First-principles data

Task: estimate the rev-vdW-DF2 result for the reaction Ti(N(CH3)2)2Cl2* → Ti(N(CH3)2)Cl2* + N(CH3)2* on Si-terminated C49-TiSi2(021) (axes a < c < b).
Answer: breaking Ti-N bond distance at the TS 3.33 Å, magnitude of the TS imaginary frequency with the slab atoms held fixed 92 cm^-1, Q_ads^TS (Bader, net) -1.03 e and ZPVE correction to the forward barrier height -0.01 eV